tetragonal Y2AuSi2 (No. 127) | PET-OMAD-S (machine-learned potential) | volume per atom 20 Å3/atom
cubic Fe4Co8InGa3 (No. 221) | r²SCAN | volume per atom 12 Å3/atom
orthorhombic LaRh2Pt3 (No. 65) | r²SCAN | volume per atom 18 Å3/atom
Cs2TaCl4I2 (I4/mmm) | r²SCAN | volume per atom 36 Å3/atom
monoclinic ZrTiSn2Te8 (No. 8) | rev-vdW-DF2 | volume per atom 31 Å3/atom
cubic Mg4HfZr3Rh4Ga4 (No. 215) | r²SCAN | volume per atom 17 Å3/atom
ScB4 (P4/mbm) | SevenNet-0 (machine-learned potential) | volume per atom 9 Å3/atom
monoclinic Ag2CdGeTe2S2 (No. 5) | PET-OMat-S (machine-learned potential) | volume per atom 28 Å3/atom
La3BiSe2 (P-3m1) | r²SCAN+D3(BJ)-ATM | volume per atom 31 Å3/atom
trigonal HfTi2Te6 (No. 163) | r²SCAN+D3(BJ) | volume per atom 28 Å3/atom
orthorhombic CsRbGeCl3Br (No. 38) | r²SCAN | volume per atom 34 Å3/atom
tetragonal Zn2SnGeAs4 (No. 82) | SOGGA11 | volume per atom 24 Å3/atom
orthorhombic Sc6Zn5Si (No. 65) | MACE-MPA-0 (machine-learned potential) | volume per atom 18 Å3/atom
cubic Sc6Ga2O (No. 225) | WC | volume per atom 18 Å3/atom
monoclinic Y2Sc2InN5 (No. 5) | HSE06 | volume per atom 13 Å3/atom
monoclinic Cu2HfS3 (No. 12) | PET-MAD-S 1.6+D3(BJ) (machine-learned potential) | volume per atom 18 Å3/atom